{"compound": "Ti₂TaZn₆", "space_group": "P6/mmm", "system": "Au_Zn, substitution level 1/18", "method": "r2SCAN+SOC", "remark": "doubtful: it includes the strain energy of another functional's geometry", "substitution energy [eV]": -0.3}
{"compound": "Ti₃Ni", "space_group": "Pm3̄n", "system": "Co_Ni, substitution level 1/8", "method": "PET-OMat-S (machine-learned potential)", "substitution energy [eV]": 0.2}
{"compound": "L12-ordered Fe₃Pt", "system": "vanadium at the Fe position, substitution level 1/24", "method": "mBEEF", "remark": "doubtful: it includes the strain energy of another functional's geometry", "substitution energy [eV]": -0.8}
{"compound": "Mg₂Pb₂S₃Se", "space_group": "Pm", "system": "Sb_S (site 3 of 3), substitution level 1/12", "method": "PET-MAD-S 1.6 (machine-learned potential)", "substitution energy [eV]": 2.8}